First-principles data

At the DFT-r2SCAN level, the tetragonal MgAu3(001) surface (I4/mmm) shows a surface energy γ of 1.14 J m⁻². At the r2SCAN+rVV10 level, the tetragonal Li3TlCd6In2Te4Se8(103) surface (P-4) shows a surface energy γ of 0.48 J m⁻². According to DFT-PBEsol, the tetragonal La4NiBi2(116) surface (I-42d) (spin-unpolarized) has a surface energy γ of 0.84 J m⁻². According to DFT-r2SCAN, the cubic TiRuTe(110) surface (F-43m) has a surface energy γ of 1.38 J m⁻². According to DFT-r2SCAN, the (010) surface of K6SeS2 (Immm) has a surface energy γ of 0.27 J m⁻². According to DFT-r2SCAN, the (001) surface of Si7O4N2 (P21) (remark: may be polar) has a surface energy γ of 1.66 J m⁻². At the r2SCAN+rVV10 level, the cubic Gd3ZnO(100) surface (Pm-3m) shows a surface energy γ of 1.15 J m⁻². According to DFT-r2SCAN, the (110) surface of Ag12Cu4TeBr15 (I-43m) has a surface energy γ of 0.07 J m⁻². According to DFT-r2SCAN, the (221) surface of TlCuMg24Cd6S32 (P-43m) (remark: may be polar) has a surface energy γ of 0.82 J m⁻². At the DFT-r2SCAN level, the tetragonal Mn8Pt7Be(101) surface (I4/mmm) shows a surface energy γ of 1.89 J m⁻². According to DFT-r2SCAN, the tetragonal BaSrPd4Si4(001) surface (P4/mmm) (another cut of the same face) has a surface energy γ of 0.90 J m⁻². According to DFT-r2SCAN, the (110) surface of Li3CuGa4Si8O24 (P1) has a surface energy γ of 0.83 J m⁻². According to DFT-r2SCAN, the (010) surface of Sc2Fe2RuAl (Cmcm) has a surface energy γ of 2.06 J m⁻². According to r2SCAN+rVV10, the monoclinic BaAl2Te4(010) surface (P2/m) has a surface energy γ of 0.47 J m⁻². At the DFT-r2SCAN level, the β-MoB(111) surface shows a surface energy γ of 2.63 J m⁻². According to DFT-r2SCAN, the trigonal Ca4Zn2As2Te3(10-14) surface (P-3m1) has a surface energy γ of 0.44 J m⁻². According to DFT-r2SCAN, the tetragonal Sr29La2O32(101) surface (I4/mmm) (remark: may be polar) has a surface energy γ of 0.97 J m⁻². According to r2SCAN+rVV10, the (110) surface of AgCuZnSiS4 (I-4) has a surface energy γ of 0.69 J m⁻². According to r2SCAN+rVV10, the trigonal BaLa2O2N(01-11) surface (P-3m1) has a surface energy γ of 0.92 J m⁻². According to DFT-PBEsol, the (0001) surface of Ti2Al3N (P63/mmc) has a surface energy γ of 0.92 J m⁻². At the DFT-r2SCAN level, the triclinic Sr2Ru3O10(10-2) surface (P1) (remark: may be polar) shows a surface energy γ of 0.64 J m⁻². According to r2SCAN+rVV10, the monoclinic AlTaO4(001) surface (C2/m) has a surface energy γ of 1.11 J m⁻². At the DFT-r2SCAN level, the cubic KBiO3(111) surface (Pn-3) (remark: may be polar) shows a surface energy γ of 0.79 J m⁻². At the DFT-r2SCAN level, the cubic CuAl(211) surface (Pm-3m) shows a surface energy γ of 0.98 J m⁻².